crystal & symmetry & case & functional & E_g (G0W0/HSE06) [eV] & G0W0/HSE06 lowest spin-allowed direct bandgap [eV] & energy separation between spin-up and spin-down conduction band minima from one-shot GW on HSE06 [eV] & energy separation between spin-up and spin-down valence band maxima from one-shot GW on HSE06 [eV] \\
\hline
O4SnV & I41md & start: HSE06 & G₀W₀@HSE06 & 2.84 & 2.89 & 0.00 & 0.00 \\
MgO4TiV & Imma & start: HSE06 & G₀W₀@HSE06 & 2.28 & 2.39 & 0.04 & 4.43 \\
O4PtV & Cmmm & start: HSE06 & G₀W₀@HSE06 & 1.40 & 1.42 & 0.00 & 0.00 \\
O4TaTi & I41md & start: HSE06 & G₀W₀@HSE06 & 2.42 & 2.43 & 0.00 & 0.00 \\